crystal & system & method & remark & initial-state Ga 1s binding-energy shift (relative to its element's mean in the defect-free film) [eV] & initial-state Ga 1s binding-energy shift (relative to the same atom without the defect) [eV] \\
\hline
amorphous indium gallium oxide with an atomic In:Ga ratio of 2:1 & Ga atom (neighbours O at 1.83, 1.85 and 1.90 Å; H at 1.58 Å; nearest metal Ga at 3.01 Å; 1.58 Å from the defect) at an O vacancy holding two H (charge 0; as two H on metals; the missing O was bonded to 2 In and 2 Ga; nearest metals Ga at 2.0 Å, Ga at 2.0 Å, In at 2.6 Å, In at 2.6 Å and Ga at 3.5 Å) & r2SCAN & not checked against measurements; a learned potential made the glass; with the core hole its sign may differ & 0.33 & -0.17 \\